First-principles data

ZrPd5As (P4/mmm) by optB86b-vdW -> density of states within about 0.4 eV of the Fermi energy 0.374 states/eV per atom
Pt2S2SeTe (Cm, monoclinic), neutral Se-on-Te antisite (site 2 of 2), 36 atoms per supercell by HSE12 (remark: doubtful: the average over energy may be far from the value at the Fermi level itself, and can even change the other way) -> density of states within about 0.4 eV of the Fermi energy 0.044 states/eV per atom
Sc3RhIn3Sn2 (P-62m), (10-10) surface, 6.3 Å film by hybrid DFT (HSE06) -> density of states within about 0.2 eV of the Fermi energy 0.582 states/eV per atom
TaNb2Ru3GeSi2 (Amm2, orthorhombic) by DFT (r2SCAN) -> density 9.866 g/cm³, average distance from each atom to its closest neighbor 2.516 Å, a-axis lattice constant 3.850 Å, b lattice parameter 11.02 Å, c lattice constant 6.339 Å, mean Ta–neighbor distance (15 nearest neighbors) 2.959 Å